Simulation summary

r²SCAN+rVV10 predicts that SbCl3F6 in Cmce has an electrons per atom (filled shells, Sb 5s) of 0.6, a band centre from the valence band top (filled shells, Sb 5s) of -8.10 eV, an electrons per atom (filled shells, Sb 5p) of 0.8, a band centre from the valence band top (filled shells, Sb 5p) of -4.85 eV, an electrons per atom (filled shells, Cl 3p) of 4.5 and a band centre from the valence band top (filled shells, Cl 3p) of -3.11 eV.
r2SCAN meta-GGA predicts that BaMgInSn2 in I-4m2 has an electrons per atom (filled shells, Ba 5p) of 6.0, a band centre from the Fermi level (filled shells, Ba 5p) of -14.21 eV, an electrons per atom (filled shells, In 5s) of 1.2, a band centre from the Fermi level (filled shells, In 5s) of -5.99 eV, an electrons per atom (filled shells, In 5p) of 2.4 and a band centre from the Fermi level (filled shells, In 5p) of -3.41 eV.
r2SCAN meta-GGA gives Ba2NdAlO5 in P2_1 an electrons per atom (filled shells, Ba 5p) of 5.9, a band centre from the valence band top (filled shells, Ba 5p) of -10.78 eV, an electrons per atom (filled shells, Nd 5d) of 1.4, a band centre from the valence band top (filled shells, Nd 5d) of -1.94 eV, an electrons per atom (filled shells, Al 3p) of 0.8 and a band centre from the valence band top (filled shells, Al 3p) of -2.46 eV.
r2SCAN meta-GGA predicts that ZrFeC in P-62m has an electrons per atom (filled shells, Zr 4d) of 3.0, a band centre from the Fermi level (filled shells, Zr 4d) of -3.14 eV, an electrons per atom (filled shells, Fe 3d) of 6.8, a band centre from the Fermi level (filled shells, Fe 3d) of -2.20 eV, an electrons per atom (filled shells, C 2p) of 3.4 and a band centre from the Fermi level (filled shells, C 2p) of -3.89 eV.
r2SCAN meta-GGA predicts that Gd3ONTe2 in Pnma has an electrons per atom (filled shells, Gd 5d) of 1.6, a band centre from the valence band top (filled shells, Gd 5d) of -2.75 eV, an electrons per atom (filled shells, Gd 4f) of 7.1, a band centre from the valence band top (filled shells, Gd 4f) of -4.35 eV, an electrons per atom (filled shells, O 2p) of 4.8 and a band centre from the valence band top (filled shells, O 2p) of -3.81 eV.
r2SCAN meta-GGA gives DyNiGe2 in Cmcm an electrons per atom (filled shells, Dy 5d) of 2.2, a band centre from the Fermi level (filled shells, Dy 5d) of -2.95 eV, an electrons per atom (filled shells, Ni 3d) of 8.9, a band centre from the Fermi level (filled shells, Ni 3d) of -2.45 eV, an electrons per atom (filled shells, Ge 4s) of 1.4 and a band centre from the Fermi level (filled shells, Ge 4s) of -9.32 eV.
r2SCAN meta-GGA gives MgV2Ni9 in P4/mmm an electrons per atom (filled shells, V 3d) of 3.9, a band centre from the Fermi level (filled shells, V 3d) of -3.14 eV, an electrons per atom (filled shells, Ni 3d) of 8.9 and a band centre from the Fermi level (filled shells, Ni 3d) of -2.44 eV.
r2SCAN meta-GGA predicts that Ni2Cu3Al3 in P-62m has an electrons per atom (filled shells, Ni 3d) of 9.0, a band centre from the Fermi level (filled shells, Ni 3d) of -2.33 eV, an electrons per atom (filled shells, Cu 3d) of 9.7, a band centre from the Fermi level (filled shells, Cu 3d) of -3.35 eV, an electrons per atom (filled shells, Al 3p) of 2.6 and a band centre from the Fermi level (filled shells, Al 3p) of -4.17 eV.
r2SCAN meta-GGA predicts that HoPdTl in P-62m has an electrons per atom (filled shells, Ho 5d) of 2.0, a band centre from the Fermi level (filled shells, Ho 5d) of -2.41 eV, an electrons per atom (filled shells, Pd 4d) of 9.3, a band centre from the Fermi level (filled shells, Pd 4d) of -3.25 eV, an electrons per atom (filled shells, Tl 6s) of 1.3 and a band centre from the Fermi level (filled shells, Tl 6s) of -7.06 eV.
r2SCAN meta-GGA predicts that Ag2MnSe3 in C2/c has an electrons per atom (filled shells, Ag 4d) of 9.8, a band centre from the Fermi level (filled shells, Ag 4d) of -3.86 eV, an electrons per atom (filled shells, Mn 3d) of 5.3, a band centre from the Fermi level (filled shells, Mn 3d) of -3.11 eV, an electrons per atom (filled shells, Se 4p) of 4.7 and a band centre from the Fermi level (filled shells, Se 4p) of -2.90 eV.
r2SCAN meta-GGA gives Y2FeRh2Ir2B4 in Fmmm an electrons per atom (filled shells, Ir 5d) of 7.8, a band centre from the Fermi level (filled shells, Ir 5d) of -4.16 eV, an electrons per atom (filled shells, B 2p) of 2.5 and a band centre from the Fermi level (filled shells, B 2p) of -4.25 eV.
r²SCAN+rVV10 gives Sr4Sb2N in I4/mmm an electrons per atom (filled shells, Sb 5s) of 1.8, a band centre from the Fermi level (filled shells, Sb 5s) of -7.76 eV, an electrons per atom (filled shells, Sb 5p) of 4.8, a band centre from the Fermi level (filled shells, Sb 5p) of -0.82 eV, an electrons per atom (filled shells, N 2p) of 4.7 and a band centre from the Fermi level (filled shells, N 2p) of -1.10 eV.
r2SCAN meta-GGA gives La4YSc in Cmmm an electrons per atom (filled shells, Sc 3d) of 1.6 and a band centre from the Fermi level (filled shells, Sc 3d) of -0.71 eV.
r2SCAN meta-GGA gives Ti4MnFe in P4/mmm an electrons per atom (filled shells, Ti 3d) of 2.9, a band centre from the Fermi level (filled shells, Ti 3d) of -1.73 eV, an electrons per atom (filled shells, Mn 3d) of 6.0, a band centre from the Fermi level (filled shells, Mn 3d) of -1.53 eV, an electrons per atom (filled shells, Fe 3d) of 6.9 and a band centre from the Fermi level (filled shells, Fe 3d) of -2.10 eV.
r2SCAN meta-GGA gives CaNbF6 in P-1 an electrons per atom (filled shells, Nb 4d) of 2.5, a band centre from the valence band top (filled shells, Nb 4d) of -5.80 eV, an electrons per atom (filled shells, F 2p) of 5.6 and a band centre from the valence band top (filled shells, F 2p) of -6.64 eV.
r²SCAN+U predicts that ZnCr3O(PO4)3 in P2_1/m has an electrons per atom (filled shells, O 2p) of 5.0 and a band centre from the valence band top (filled shells, O 2p) of -4.60 eV.